First-principles data

Crystal & Symmetry & Case & Functional & Remark & Result \\
\hline
PtTeCl2 & P2_1/m & - & rVV10 & - & E_f -0.59 eV atom⁻¹ \\
CaCsSCl & R3m & - & r2SCAN+rVV10 & - & crystallographic density Dx 3.299 g cm⁻³; average nearest-neighbor distance ⟨dNN⟩ 2.960 angstrom; cell parameter a 4.188 angstrom; c-axis length 23.91 angstrom; Cs-site bond length averaged over the 3 nearest neighbours 3.374 angstrom \\
BaSrSe2O8 & R-3 & - & HISS+SOC & - & volume 15.8 Å^3/atom \\
CsCuSe & Cmcm & +2.4% uniaxial strain along [100] & DFT (r2SCAN) & - & lowest optical phonon frequency at Γ (imaginary shown as negative) 21.41 1/cm; average ε∞ 4.012; isotropically averaged refractive index n(λ → ∞) 2.003 \\
GaAlAsSb & R3m & - & PET-OMat-S (machine-learned potential) & - & E_f -0.24 eV atom⁻¹ \\
Bi3ScSe3Te3 & R3m & - & HSE06+D3(BJ) & - & calculated band-gap energy 1.21 eV \\
MgCd3SeTe3 & P3m1 & -0.75% uniaxial strain along [11-20] & DFT (r2SCAN) & without LO-TO splitting & maximum zone-center phonon frequency (no LO-TO splitting) 265 1/cm \\
Ta5ZrCN2 & P3m1 & - & PET-OMat-S (machine-learned potential) & - & E_f -0.84 eV atom⁻¹ \\
Mg2CdZnSe4 & Amm2 & - & r2SCAN+D4 & - & lowest optical phonon frequency at Γ (imaginary shown as negative) 38.86 1/cm; average ε∞ 5.219; isotropically averaged refractive index n(λ → ∞) 2.285 \\
La2ZnCd & Pmm2 & keeping the La2ZnIn lattice & optB88-vdW & - & density of states within about 0.2 eV of the Fermi energy 1.096 states/eV per atom; mean Fermi speed 2.812 10⁵ m/s \\
Cd3SnSe2Te2 & Fmm2 & - & DFT (PBEsol) & - & E_f -0.36 eV atom⁻¹ \\
Ti2WC2Si & P3m1 & - & DFT (PBEsol) & without LO-TO splitting & maximum zone-center phonon frequency (no LO-TO splitting) 690 1/cm \\